DFT results

| crystal | system | theory | remark | band center of the lowest minority-spin Mo d-derived CB state above the valence-band maximum [eV] | lower band edge of the lowest minority-channel Mo d resonance in the conduction band with respect to the VBM [eV] | upper band edge of the lowest minority-channel Mo d state in the conduction band relative to the VBM [eV] | filling fraction of the lowest-lying minority-spin Mo d state in the conduction band [%] | Mo character of the lowest minority spin Mo d-derived conduction-band level [%] |
|---|---|---|---|---|---|---|---|---|
| rutile GeO₂:Mo (P42/mnm) with Mo_Ge on 4.17% of Ge sites, 1.5×10²¹ cm⁻³ | periodic dopants in the neutral charge state, lattice vectors of the r2SCAN-relaxed undoped host, spin-orbit effects omitted | r2SCAN | not checked against measurements | 3.58 | 3.46 | 3.70 | 0.0 | 78 |